Compound & Method & Remark & Result \\
\hline
YNi2(111) [Fd-3m] grown on Ag2BaS2(0001) [P-3m1] & r²SCAN+rVV10 & this method failed a lab check: work of separation & interface separation energy 2.67 J m-2 \\
Mo2N(001) [I41/amd] grown on ZnIn2Te4(100) [I-4] & r²SCAN+rVV10 & this method failed a lab check: work of separation & interface separation energy 1.59 J m-2 \\
P63mc MgTe(11-20) on I4/mmm Sr3Ti2O7(001) & r²SCAN+rVV10 & - & interface separation energy 0.726 J m-2; minimum interfacial distance 1.99 angstrom; interfacial dipole shift 3.22 eV \\
R-3c AlF3(0001) on Fm-3m Rb2O(111) & r²SCAN+rVV10 & - & interface separation energy 1.83 J m-2; minimum interfacial distance 1.71 angstrom; interfacial dipole shift 4.05 eV \\
Fm-3m TaC(100) on Fddd TiSi2(111) & r²SCAN+rVV10 & - & interface separation energy 1.57 J m-2; minimum interfacial distance 1.84 angstrom; Φ(TaC) − Φ(TiSi2) -0.907 eV \\
YRh2(100) [Fd-3m] grown on Ba3GeO(010) [Pnma] & r²SCAN+rVV10 & this method failed a lab check: work of separation & interface separation energy 1.79 J m-2 \\
ScF3(110) [Pm-3m] grown on GaAs(110) [F-43m] & r²SCAN+rVV10 & - & interface separation energy 0.897 J m-2; minimum interfacial distance 1.98 angstrom; interfacial dipole shift 1.29 eV \\
NbN(100) [Fm-3m] grown on BaS3(001) [P-421m] & r²SCAN+rVV10 & this method failed a lab check: work of separation & interface separation energy 1.50 J m-2 \\
Cmcm CaTi2O4(021) on Pnma NiSi(001) & r²SCAN+rVV10 & - & interface separation energy 3.06 J m-2; minimum interfacial distance 1.70 angstrom; Φ(CaTi2O4) − Φ(NiSi) -0.696 eV \\
Re(10-10) [P63/mmc] grown on Li3TaO4(001) [C2/c] & r²SCAN+rVV10 & this method failed a lab check: work of separation & interface separation energy 1.47 J m-2 \\
Bi2MgO6(101) [P42/mnm] grown on ZnPdF6(01-12) [R-3] & r²SCAN+rVV10 & - & interface separation energy 0.844 J m-2; minimum interfacial distance 1.97 angstrom; interfacial dipole shift -1.86 eV \\
TmIn3(110) [Pm-3m] grown on YScO3(100) [Pnma] & r²SCAN+rVV10 & this method failed a lab check: work of separation & interface separation energy 1.43 J m-2 \\
BeTe(110) [F-43m] grown on Ba2ZnO3(001) [C2/c], coincidence cell 2 & r²SCAN+rVV10 & - & interface separation energy 1.51 J m-2; minimum interfacial distance 1.47 angstrom; interfacial dipole shift 2.32 eV \\
Fm-3m CoSi2(111) on I4/mcm Fe2B(101) & r²SCAN+rVV10 & - & interface separation energy 3.65 J m-2; minimum interfacial distance 2.06 angstrom; Φ(CoSi2) − Φ(Fe2B) 1.01 eV \\
MgAg(110) [Pm-3m] grown on BaTiO3(110) [P4mm] & r²SCAN+rVV10 & this method failed a lab check: work of separation & interface separation energy 1.48 J m-2 \\
InAs(110) [F-43m] grown on AgInSe2(110) [I-42d] & r²SCAN+rVV10 & - & interface separation energy 1.12 J m-2; minimum interfacial distance 2.53 angstrom; interfacial dipole shift -0.352 eV \\
YSe(100) [Fm-3m] grown on NdSe(100) [Fm-3m] & r²SCAN+rVV10 & - & interface separation energy 1.49 J m-2; minimum interfacial distance 2.85 angstrom; Φ(YSe) − Φ(NdSe) -0.0800 eV \\
Li2PdO2(011) [Immm] grown on MgAs4(101) [P41212] & r²SCAN+rVV10 & - & interface separation energy 0.638 J m-2; minimum interfacial distance 1.98 angstrom; interfacial dipole shift -1.15 eV \\
MoS2(0001) [P63/mmc] grown on BeAl2O4(100) [Pnma] & r²SCAN+rVV10 & - & interface separation energy 0.596 J m-2; minimum interfacial distance 2.45 angstrom; interfacial dipole shift -0.866 eV \\
MoO2(10-1) [P21/c] grown on PtSe2(0001) [P-3m1] & r²SCAN+rVV10 & - & interface separation energy 0.275 J m-2; minimum interfacial distance 2.93 angstrom; Φ(MoO2) − Φ(PtSe2) -0.134 eV \\
Ni3P(110) [I-4] grown on BaZrO3(100) [Pm-3m] & r²SCAN+rVV10 & this method failed a lab check: work of separation & interface separation energy 1.58 J m-2 \\
SrMg(100) [Pm-3m] grown on NaScO2(10-14) [R-3m] & r²SCAN+rVV10 & this method failed a lab check: work of separation & interface separation energy 0.851 J m-2 \\
RhSi(111) [P213] grown on TiO2(110) [P42/mnm] & r²SCAN+rVV10 & this method failed a lab check: work of separation & interface separation energy 1.05 J m-2 \\
Pm-3m LaSn3(111) on P63/mmc Tm(0001) & r²SCAN+rVV10 & - & interface separation energy 2.44 J m-2; minimum interfacial distance 3.16 angstrom; Φ(LaSn3) − Φ(Tm) 0.201 eV \\
ZrO2(110) [Fm-3m] grown on Lu2O3(110) [Ia-3] & r²SCAN+rVV10 & - & interface separation energy 3.38 J m-2; minimum interfacial distance 2.08 angstrom; interfacial dipole shift 0.663 eV \\
NdTe(100) [Fm-3m] grown on CuInTe2(001) [I-42d] & r²SCAN+rVV10 & this method failed a lab check: work of separation & interface separation energy 1.01 J m-2 \\
Fm-3m BaTe(100) on Cmcm CsCuO(100) & r²SCAN+rVV10 & - & interface separation energy 0.516 J m-2; minimum interfacial distance 2.42 angstrom; interfacial dipole shift 0.955 eV \\
P63/mmc WSe2(0001) on Pm-3m CsBr(110) & r²SCAN+rVV10 & - & interface separation energy 0.256 J m-2; minimum interfacial distance 3.64 angstrom; interfacial dipole shift 0.205 eV \\
Cu(100) [Fm-3m] grown on CrB4(101) [Pnnm] & r²SCAN+rVV10 & - & interface separation energy 3.26 J m-2; minimum interfacial distance 2.09 angstrom; Φ(Cu) − Φ(CrB4) -0.688 eV \\
Re(10-10) [P63/mmc] grown on ZrO2(110) [P21/c] & r²SCAN+rVV10 & this method failed a lab check: work of separation & interface separation energy 2.04 J m-2 \\
P42/mnm Ti2N(110) on P21/c La2SiO5(010), fit 2 & r²SCAN+rVV10 & this method failed a lab check: work of separation & interface separation energy 1.49 J m-2 \\
I-4 Zr3Te(100) on Fm-3m Cu(100) & r²SCAN+rVV10 & - & interface separation energy 2.60 J m-2; minimum interfacial distance 2.50 angstrom; Φ(Zr3Te) − Φ(Cu) -1.36 eV \\